compound  symmetry  system  theory  remark  result
wurtzite AlN  P63mc  B on Al's site next to O on N's site, charge 0, spin 1/2, about Cs symmetry, nucleus: N with 1 B at 1.59 Å and 3 Al at 1.92 Å, 1.59 Å from the atom with the most spin, mean of 2 alike  HSE06  -  isotropic ¹⁴N hfcc 12.5 MHz; ¹⁴N dipolar HFCC A_dip (A∥ = A_iso + 2A_dip) 2.37 MHz; ¹⁴N NQCC 1.40 MHz; EFG asymmetry (Vxx − Vyy)/Vzz 0.19; local spin population from Voronoi analysis 0.051 electrons; s-projected spin magnetization within the atom's PAW sphere 0.004 electrons
Mo3Si  Pm-3n  N interstitial defect, in equilibrium with NH3 and H2 at 1 bar each, compound phases excluded  PBEsol on rescaled r2SCAN geometries  not checked against measurements  log10 of the nitrogen solubility (atoms per host atom) at 100 °C -39.4; log10 of the nitrogen solubility (atoms per host atom) at 400 °C -21.0; log10 of the nitrogen solubility (atoms per host atom) at 800 °C -12.2
unsupported 6-cation-layer ZrO2 (101) slab cleaved from the tetragonal P42/nmc phase  -  surface co-doped with 1 La for Zr and 1 F for O per 45 Å² cell (outermost cation layer), clean, cell for indices 3.6 × 3.6 × 5.2 Å  LDA on r2SCAN+rVV10 geometries  the same calculation in r2SCAN+rVV10 missed its lab check  E_seg(La) relative to mid-slab sites (negative if the segregated site is preferred) -2.130 eV per La
pristine TiN (100) facet  -  surface Ti atom (bonded to 5 N and H; 0.2 Å below the adsorbate-free surface's top heavy atom) beside the adsorbed product of the step Ta(NtBu)(NEt2)3 → Ta(NtBu)(NEt2)2* + NEt2*, adsorbate coverage of 0.86 per nm²  RPBE ΔSCF on r2SCAN+rVV10 geometries  its lab check passed, but had no case like this; the product may have lower forms  Ti 2p3/2 binding energy shift relative to the substrate peak -0.04 eV